Calculated properties

- Pt2ZrIn (P63/mmc): DFT-r2SCAN free-carrier plasma energy without interband screening 4.43 eV, unscreened plasma energy (minimum over polarisation directions) 3.68 eV, lowest plasmon energy ħω_pl 12.73 eV, solar absorptance at zero transmittance 51 %, visible light transmission (VLT) through a 10 nm film 28 %, spectral width of the indefinite-permittivity range 0.00 eV
- rhombohedral Nb4Se8Si (R3m): r2SCAN shifted to the HSE06 gap ordinary index n_o at 589 nm (E ⊥ c) 3.33, RI at 589 nm (along c) 3.39
- tetragonal Ir3Ni (P4/mmm): DFT-r2SCAN interband contribution to ε_2 at 0.5 eV 175, interband contribution to ε_2 at 0.75 eV 107, interband contribution to ε_2 at 1 eV 68, interband contribution to ε_2 at 1.25 eV 56, interband contribution to ε_2 at 1.5 eV 45, interband contribution to ε_2 at 2 eV 34
- tetragonal Al4CdPd5 (P4/mmm): DFT-r2SCAN volume-specific absorption cross-section σ_abs/V of a small sphere in H₂O (400–700 nm) 35 μm²/μm³, volume-specific absorption cross-section σ_abs/V of a small sphere in H₂O (700–1350 nm) 1.7 μm²/μm³